At the ωB97M-V//ωB97X-D3(BJ) level, the gas-phase dissociation V(NMe2)2⁻ → V(NMe2) + NMe2⁻ (remark: not checked against measurements; a ground state's spin is unsure) shows an E_diss at 0 K of 3.01 eV. At the LAK on r²SCAN geometries level, an O atom (bonded to 1 In, 1 Ga and 2 Zn; to 2 In, 1 Ga and 1 Zn without the defect; 2.78 Å from the defect) at an O vacancy (charge +2; the missing O was bonded to 2 In and 2 Zn; nearest metals In at 2.0 Å, Zn at 2.5 Å, In at 2.6 Å, Zn at 3.1 Å and Zn at 3.3 Å) in low-density a-InGaZnO4 model with ρ = 5.53 g·cm⁻³ (remark: such values missed their lab check; a learned potential made the glass; includes a lasting rearrangement of the glass) shows a ¹⁷O quadrupole coupling C_Q (eQV_zz/h) of 3.18 MHz. At the ωB97M-V/SMD//B3LYP-D4 level, Si(NH2)(OSiH3)3 + H3PO4 = Si(NH2)(OSiH3)2(OP(O)(OH)2) + SiH3(OH) (aqueous, forward reaction) (undissociated solutes at 1 mol L⁻¹ in pure water, no explicit solvent molecules) (remark: checked against only a few measurements) shows a free energy of reaction ΔGr (T = 25 °C) of -0.4 kJ/mol and an electronic energy of reaction of -15.1 kJ/mol. According to r²SCAN+rVV10, the etch step HBr(g) → Br (on 1 Zr) + H (on 1 O) (HBr splitting its H-Br bond, starting over Zr and O) on hydroxylated monoclinic ZrO2(-111), with 4.5 bridging OH per nm² (1.33 nm² supercell) has a highest occupied orbital energy of the initial slab on the absolute vacuum scale of -6.52 eV, a pre-reaction lowest unoccupied energy level of the slab with respect to vacuum of -2.10 eV and a change in outward dipole moment per cell from the initial surface to the adsorbed products of -0.41 e Å. According to ωB97M-V//ωB97X-D3(BJ), the vapor-phase abstraction reaction of CrO2Cl2 with hydrogen atoms producing CrO2Cl and HCl (remark: this method missed its lab check on transition metals' reaction enthalpies) has an enthalpy change of the reaction at 298 K of -169.9 kJ/mol, a Gibbs free energy change for the reaction at 100 °C and 1 bar of -192.9 kJ/mol, a Gibbs free energy change for the reaction at 200 °C and 1 bar of -198.3 kJ/mol, a Gibbs free energy change for the reaction at 300 °C and 1 bar of -203.3 kJ/mol and a Gibbs free energy change for the reaction at 400 °C and 1 bar of -208.1 kJ/mol. According to transition-state theory on rev-vdW-DF2//r²SCAN+rVV10, the reaction [C6H17N2Si]* + HfCp(OMe)3 → OMe* + [C6H17N2Si]Hf(C5H5)(OMe)2* (HfCp(OMe)3 = (cyclopentadienyl)trimethoxohafnium) at a full inhibitor layer of bis(dimethylamino)dimethylsilane (bound by SiMe2(NMe2)2 → SiC6H17N2* + ½ H2; 1.9 per nm²) on Ru(0001) (clean surface) (at a gas pressure of 10 Pa, in a 1.57 nm² simulation cell) (remark: not checked against measurements; from a constrained structure, not a true saddle; with estimated vibrations) has a lg(k/s⁻¹) for the reaction starting from the adsorbed state, 250 °C of -17.2. According to rev-vdW-DF2//r²SCAN+rVV10, the reaction O-[C6H11]* + Hf(NMe2)4 → O-Hf(NMe2)3* + [C6H11]NMe2 (Hf(NMe2)4 = tetrakis(dimethylamido)hafnium) at a full inhibitor layer of 3-hexyne (bound by hexyne + H* → C6H11*; 2.8 per nm²) on Cu2O(100) with 5.6×10¹⁴ cm⁻² bridging OH (copper native oxide model) (1.43 nm² surface unit cell) (remark: not checked against measurements) has a reaction energy with the products still adsorbed, referenced to the separated reactants of 2.56 eV and a reaction energy including product desorption, relative to the separated reactants of -0.40 eV. According to r²SCAN on r²SCAN+rVV10 geometries, an unsupported 6-cation-layer Hf0.5Zr0.5O2 (001) slab cleaved from the tetragonal P42/nmc phase (3.6 × 3.6 × 5.2 Å cell setting, Hf/Zr ordered in alternate layers, 1 excess O bound as peroxide per 26 Å² of each surface) (remark: not checked against measurements) has a specific surface energy (mean of both faces, relative to the crystal and free O2 at 0 K) of 1.47 J m-2, an E − E_ref (ref.: bulk monoclinic P21/c with isolated O2 at 0 K) of 504.4 meV per cation, a bulk energy of the parent phase with respect to monoclinic P21/c bulk of 113.7 meV per cation, an oxygen adsorption energy E_ads per adatom in the peroxo configuration, with respect to the clean film and O2 (exothermic if negative) of 0.062 eV and an unsigned vacuum potential jump ΔV_vac between opposite faces of 0.00 eV. At the optB88-vdW//rev-vdW-DF2 level, acac adsorbed on Al/Ir-terminated IrAl(110) (acac: acetylacetonate) (remark: the same calculation in rev-vdW-DF2 missed its lab check) shows an E_form (ref. CH4(g), H2O(g), H2(g)) of 3.75 eV. According to DD-r²SCAN, Ir on C's site in C (space group Fd-3m) (in its lowest form at each charge) has a (-1/0) thermodynamic transition level above the valence band edge of 4.54 eV, a pressure coefficient of ε(0/-1) − EV of 3 meV/GPa and a pressure coefficient of the (0/-1) transition level relative to the conduction band, as depth below the CBM of 3 meV/GPa. At the ωB97M(2) with measured sublimation enthalpies and rev-vdW-DF2's formation energy of the solid level, the reaction MoH2Cp2(g) + 3 SiH2I2(g) → MoSi2(s) + SiI2(g) + 5 C2H2(g) + 4 H2(g) + 4 I(g) (remark: the same calculation in ωB97M-V missed its lab check) shows a ΔH_rxn(298 K) of 16.38 eV. According to r2SCAN meta-GGA, a Ga atom (bonded to 5 O; 3.20 Å from the defect) at interstitial H (charge -1; as H on metal; nearest metals Ga at 1.5 Å, Ga at 1.8 Å, Ga at 3.0 Å, Ga at 3.1 Å and Ga at 3.2 Å) in amorphous oxide of Ga and Zn in the atomic ratio 5:1 (remark: such values missed their lab check; a learned potential made the glass; usually not the lowest form at this charge) has a ⁷¹Ga quadrupolar coupling constant C_Q of 16.4 MHz and an EFG asymmetry parameter η of 0.40.